Computed values

Compound, Symmetry, System, Theory, Remark, Vacancy trapping energy of interstitial helium neglecting zero-point energy (positive when trapping is favorable) [eV], "He–vacancy binding energy (relative to interstitial He, positive for attraction, with r2SCAN ZPE correction) [eV]"
Ta, #136, "one helium atom captured by a single vacancy, minimum-energy V_Ta site, He neighbors: 2 Ta", RPBE on rescaled r²SCAN geometries, not checked against measurements, 1.54, 1.55
NbAl3, #139, "one He atom captured by the Nb monovacancy, He adjacent to 12 Al", PBEsol on rescaled r²SCAN geometries, not checked against measurements, 2.73, 2.76
Ta2N, #162, "one He atom captured by the N monovacancy, energetically most favorable N site, He adjacent to 3 Ta", RPBE on rescaled r²SCAN geometries, not checked against measurements, 1.10, 1.09
Pd2Si, #189, "one He atom captured by the Si monovacancy, energetically most favorable Si site, He adjacent to 9 Pd", r²SCAN+rVV10 on rescaled r²SCAN geometries, not checked against measurements, 1.11, 1.13